Computed values

Q: What does r²SCAN give for interstitial Al at the Σ5 (310)[001] symmetric tilt grain boundary in rock-salt TiN (ground-state interstitial site, Γ = 1/0.57 atoms/nm²) (remark: not checked against measurements)?
A: The segregation energy from the TiN lattice interior, interstitial reference site (negative = stable segregation) is -6.62 eV.